Calculated properties

With DFT (PBE), we obtain for the (100) surface of TaGa3 (space group I4/mmm) (5.8 Å film) a surface energy per unit area of 1.49 J/m2.
Calculations on TaNbO₅ (space group P2/m) with DFT (PBE) yield a theoretical electronic band gap of 1.91 eV.